Simulation summary

## 21R-SiC [R3m], +1.5% uniaxial strain along [0001], other dimensions held
non-SCC DFTB (tight binding) results
strain energy E$_s$: 3.326 meV atom⁻¹
σ (uniaxial, tension positive): 6.343 GPa

## orthorhombic Pb$_3$S$_2$Se [Immm], uniaxially strained by -0.75% along [100]
PBEsol results
strain energy E$_s$: 0.290 meV atom⁻¹
σ (uniaxial, tension positive): -0.465 GPa

## trigonal TiSiC$_2$ [P3m1], under biaxial strain of +1.6% in the (11-20) plane, other dimensions fixed
LDA results
strain energy E$_s$: 7.210 meV atom⁻¹
⟨σ$_∥$⟩ (tension positive): 6.355 GPa

## tetragonal PZT 50/50 [P4mm], uniaxially strained by -3% along [110]
PBEsol results
strain energy E$_s$: 6.368 meV atom⁻¹
σ (uniaxial, tension positive): -4.864 GPa

## wurtzite gallium antimonide, uniaxially strained by -1% along [11-20]
r²SCAN results
remark: doubtful: the cell may not be fully relaxed
strain energy E$_s$: 0.965 meV atom⁻¹
σ (uniaxial, tension positive): -0.822 GPa

## rhombohedral ScGaAl$_2$O$_6$ (scandium gallium aluminum oxide) [R3], uniaxially strained by +0.5% along [0001]
MACE-MPA-0 (machine-learned potential) results
strain energy E$_s$: 0.187 meV atom⁻¹
σ (uniaxial, tension positive): 1.225 GPa

## orthorhombic Pt-Zn-Sn compound Pt$_3$Zn$_3$Sn$_2$ [Pmm2], +1% (010) biaxial strain
PET-MAD-S 1.6 (machine-learned potential) results
strain energy E$_s$: 1.265 meV atom⁻¹
⟨σ$_∥$⟩ (tension positive): 1.173 GPa

## Pr2CN2O2 [P-3m1], +1.5% uniaxial strain along [11-20], other dimensions held
SevenNet-0 (machine-learned potential) results
strain energy E$_s$: 1.690 meV atom⁻¹
σ (uniaxial, tension positive): 2.184 GPa

## Ge2Ga2Te5 [P-3m1], -1.2% biaxial strain in the (0001) plane
r2SCAN+rVV10 results
remark: doubtful
strain energy E$_s$: 2.393 meV atom⁻¹

## trigonal ordered WS$_{0.5}$Se$_{1.5}$ [P3m1], uniaxially strained by +1% along [1-100], zero transverse strain
SevenNet-l3i5+D3(BJ) (machine-learned potential) results
strain energy E$_s$: 0.925 meV atom⁻¹
σ (uniaxial, tension positive): 1.558 GPa

## tetragonal FeIr$_2$Ni$_4$Ge (iron iridium nickel germanide) [P4/mmm], -0.5% (100) biaxial strain
MACE-MPA-0 (machine-learned potential) results
strain energy E$_s$: 0.729 meV atom⁻¹
⟨σ$_∥$⟩ (tension positive): -1.899 GPa

## Sn3Si3N8 [Pm], +1.2% biaxial strain in the (010) plane
PBEsol results
strain energy E$_s$: 3.825 meV atom⁻¹
⟨σ$_∥$⟩ (tension positive): 3.987 GPa

## molybdenum ditelluride, two-dimensional (2D) nanosheet, in-plane uniaxial ε = +3%, ⊥ shortest lattice translation
Stillinger-Weber (force field) results
strain energy E$_s$: 8.124 meV atom⁻¹
uniaxial stress as force per unit width (positive for tension): 2.334 N/m

## tetragonal Mn-Fe-Ni compound Mn$_3$FeNi$_{12}$ [P4/mmm], under biaxial strain of +4.5% in the (001) plane, other dimensions fixed
MEAM (force field) results
strain energy E$_s$: 48.72 meV atom⁻¹
⟨σ$_∥$⟩ (tension positive): 13.77 GPa

## Ag6ZnSn [Pmm2], -2.4% biaxial strain in the (100) plane
PET-OMAD-S (machine-learned potential) results
strain energy E$_s$: 10.94 meV atom⁻¹
⟨σ$_∥$⟩ (tension positive): -4.490 GPa

## orthorhombic Zn$_7$SSe$_6$ [Imm2], uniaxially strained by +2.4% along [100], zero transverse strain
PET-OMAD-S (machine-learned potential) results
strain energy E$_s$: 4.190 meV atom⁻¹
σ (uniaxial, tension positive): 2.516 GPa